Compound & Symmetry & Method & Remark & Result & experimental value \\
\hline
Ga₄Ni₃Na₆K₂ & C2/m, No. 12 & r2SCAN+rVV10 & - & density 2.50 g/cm³; energy above competing phases 81 meV/atom; cohesive energy 2.49 eV/atom; states at Fermi level 0.42 per eV per atom & - \\
LiZn2 & Fd-3m & DFT-r2SCAN & - & formation energy -0.18 eV per atom & - \\
TcReB₄ & P6̄m2, No. 187 & DFT-r2SCAN & - & net magnetic moment 0.00 μB per atom & - \\
AlBeTi₂B & Immm, No. 71 & DFT-r2SCAN & - & density 3.88 g/cm³; energy above competing phases 19 meV/atom; cohesive energy 5.16 eV/atom; states at Fermi level 0.36 per eV per atom & - \\
TaSnS₂ & P6̄m2, No. 187 & anisotropic Eliashberg theory in PBEsol & - & superconducting temperature by anisotropic Eliashberg theory 1.0 K & TaSnS2 (P63/mmc): superconducting temperature = 2.95 K \\
CrZnF₈ & R3̄, No. 148 & r2SCAN+rVV10 & - & volume 11.7 Å³ per atom & - \\
Ti₂Mg₃B₁₀ & P6/mmm, No. 191 & DFT-r2SCAN & - & volume 9.1 Å³ per atom & - \\
LuIO₅H₂ & P1, No. 1 & r2SCAN+rVV10 & - & density 4.91 g/cm³; energy above competing phases 76 meV/atom; cohesive energy 4.33 eV/atom & - \\
Tl2TaMoS4 & P-6m2 & rev-vdW-DF2 & - & volume 21.8 Å³ per atom & - \\
Ti₄C₃N & Cmmm, No. 65 & DFT-r2SCAN & - & formation energy -1.25 eV per atom & - \\
Tl₂SnCl₆ (thallium hexachlorostannate) & Fm3̄m, No. 225 & DFT-r2SCAN & - & electronic permittivity by r2SCAN 3.75 & - \\
MoZnSr₂O₆ & I4/m, No. 87 & r2SCAN, of the electrons alone, at long wavelengths & - & refractive index 2.200; birefringence 0.001 & - \\
Cs2LiCl3 & Cmcm & a symmetry test for polarity (on r2SCAN+rVV10's structure) & - & ideal switching field 0.0 MV/cm & - \\
BaZnSb & P3m1 & r2SCAN+rVV10 & - & volume 30.4 Å³ per atom & - \\
Au₂Ti₄C₂N & P3̄m1, No. 164 & DFT-r2SCAN & - & net magnetic moment 0.00 μB per atom & - \\
Na2Si2O5 & Pbcn & the Bethe-Salpeter equation (on r2SCAN's bands, from G0W0's gap) & - & calculated photon energy of the first bright exciton (counted from G0W0's gap) 7.20 eV & - \\
TcRe₃ & Pm3̄m, No. 221 & isotropic Eliashberg theory in PBEsol & - & superconducting temperature by isotropic Eliashberg theory 10.0 K & - \\
BiClF₂ & R3m, No. 160 & vdW-DF-cx & - & calculated least direct gap 4.40 eV & - \\
Ga₂Zr & Fd3̄m, No. 227 & DFT-PBEsol & - & phonon-limited resistivity at 300 K along the best direction 26.45 μΩ cm; ratio of the highest to the lowest resistivity by direction 1.00; resistivity at 300 K of a square wire 8 nm wide 84.6 μΩ cm & - \\
LaZnIn2Al & I4mm & DFT-r2SCAN & - & volume 23.3 Å³ per atom & - \\
Sr3In5 & Cmcm & DFT-r2SCAN & - & density 5.54 g/cm³; energy above competing phases 3 meV/atom; cohesive energy 2.78 eV/atom; states at Fermi level 0.28 per eV per atom & - \\
SnGa₂BaSe₆ & P1, No. 1 & DFT-r2SCAN & - & density 5.05 g/cm³; energy above competing phases 27 meV/atom; cohesive energy 3.61 eV/atom & SnGa2BaSe6 (trigonal, R3): density = 5.253 g/cm³ (153 K, X-ray density) \\
KScCr2O8 & C2/m & DFT-r2SCAN & without LO-TO splitting & highest zone-center phonon frequency 1038 cm⁻¹ & - \\
KIn(CO3)2 & R-3 & DFT-HSE06 & - & static dielectric constant 6.8 & - \\